DFT results

Compound	Symmetry	Theory	Result
InSiS3	C2/m, #12	r2SCAN+rVV10	hole mass (along b) 1.3 m_e; hole mass (at 22° from c) 2.4 m_e; hole mass (at 18° from [101]) 4.4 m_e
CaYAuTe3	Cmcm, #63	r2SCAN+rVV10	hole mass (along a) 0.27 m_e; hole mass (along c) 0.57 m_e; hole mass (along b) 1.9 m_e
LaCoF5	C2/c, #15	r2SCAN+U	hole mass (at 4° from a) 44 m_e
C3H4Cl2N4O4	Cc, #9	r2SCAN+rVV10	hole mass (at 20° from a) 15 m_e; hole mass (at 8° from [101]) 31 m_e
K2Pt(NO2)3Cl3	P21/m	DFT (r2SCAN)	hole mass (at 5° from c) 12 m_e; hole mass (along b) 13 m_e; hole mass (at 5° from the normal to the bc plane) 31 m_e
Sr2PdUO6	C2/m, #12	DFT (r2SCAN)	hole mass (at 6° from c) 1.5 m_e; hole mass (along b) 2.9 m_e; hole mass (at 6° from the normal to the bc plane) 8.1 m_e
SrLaON	R3m, #160	DFT (r2SCAN)	hole mass (in the ab plane) 2.8 m_e; hole mass (along c) 5.6 m_e
NaErW2O8	I-4, #82	DFT (r2SCAN)	hole mass (in the ab plane) 2.6 m_e; hole mass (along c) 14 m_e
Hg2C2S3I4	P2_1/c, #14	r2SCAN+rVV10	hole mass (at 5° from a) 5.2 m_e; hole mass (along b) 6.3 m_e; hole mass (at 5° from the normal to the ab plane) 29 m_e
FrPmSe2	R-3m	r2SCAN+rVV10	hole mass (in the ab plane) 0.60 m_e; hole mass (along c) 4.0 m_e
KAsSe2	Cc, #9	r2SCAN+rVV10	hole mass (at 8° from the normal to the bc plane) 1.9 m_e; hole mass (along b) 4.8 m_e; hole mass (at 8° from c) 9.8 m_e
CaAl2Te4	P4/nbm, #125	r2SCAN+rVV10	hole mass (in the ab plane) 0.45 m_e; hole mass (along c) 1.0 m_e
BaPt2S3	P41212	DFT (r2SCAN)	hole mass (in the ab plane) 4.3 m_e; hole mass (along c) 30 m_e
Fe2Sn(PO4)3	R-3c, #167	r2SCAN+U	hole mass (in the ab plane) 6.2 m_e; hole mass (along c) 2.7 m_e
SrMgCdCl6	P-31c, #163	r2SCAN+rVV10	hole mass (in the ab plane) 5.8 m_e; hole mass (along c) 12 m_e
C6H11Cl13N2Zn6	C2, #5	r2SCAN+rVV10	hole mass (at 5° from a) 24 m_e
CsCF5	Amm2, #38	DFT (r2SCAN)	hole mass (along c) 2.7 m_e; hole mass (along b) 3.1 m_e
Sr3SeO6	Cc, #9	DFT (r2SCAN)	hole mass (along b) 20 m_e; hole mass (at 13° from [10−1]) 27 m_e; hole mass (at 13° from [101]) 31 m_e
Cs3Sm2AcSe6	C2/m, #12	r2SCAN+rVV10	hole mass (along a) 0.68 m_e; hole mass (along b) 0.70 m_e; hole mass (normal to the ab plane) 3.6 m_e
Sr2MnSnO6	P4/mmm, #123	r2SCAN+U	hole mass (in the ab plane) 2.4 m_e; hole mass (along c) 1.1 m_e
TaNb3V4O20	Pm	DFT (r2SCAN)	hole mass (along b) 1.3 m_e; hole mass (along a) 3.8 m_e; hole mass (along c) 22 m_e
GeO2	Cc, #9	DFT (r2SCAN)	hole mass (along c) 1.9 m_e
CaLaAgF6	P3, #143	DFT (r2SCAN)	hole mass (in the ab plane) 22 m_e; hole mass (along c) 25 m_e
BaYAgS3	Cmcm, #63	DFT (r2SCAN)	hole mass (along a) 0.54 m_e; hole mass (along c) 1.2 m_e; hole mass (along b) 1.6 m_e
AlAsO4	P2_1, #4	DFT (r2SCAN)	hole mass (along b) 1.6 m_e; hole mass (along a) 5.8 m_e
KGd(SO4)2	P-1, #2	DFT (r2SCAN)	hole mass (at 2° from b) 3.2 m_e; hole mass (at 9° from [101]) 23 m_e
K2AcScTe4	P2/m, #10	r2SCAN+rVV10	hole mass (at 2° from a) 0.34 m_e; hole mass (along b) 0.61 m_e; hole mass (at 2° from the normal to the ab plane) 2.3 m_e
Na2CdGe2S6	Cc	DFT (r2SCAN)	hole mass (along c) 1.2 m_e; hole mass (along b) 1.6 m_e; hole mass (normal to the bc plane) 3.7 m_e
Rb3Al2H9	P63/mmc	DFT (r2SCAN)	hole mass (in the ab plane) 1.9 m_e; hole mass (along c) 1.9 m_e
CsPrW2O8	C2/c, #15	DFT (r2SCAN)	hole mass (at 17° from c) 1.8 m_e; hole mass (at 17° from the normal to the bc plane) 5.6 m_e; hole mass (along b) 10 m_e
AuTiF6	C2/m, #12	r2SCAN+U+rVV10	hole mass (along b) 16 m_e; hole mass (at 4° from c) 21 m_e
Na2CdZn2O4	C2/m	DFT (r2SCAN)	hole mass (along b) 0.80 m_e; hole mass (at 4° from the normal to the bc plane) 19 m_e; hole mass (at 4° from c) 25 m_e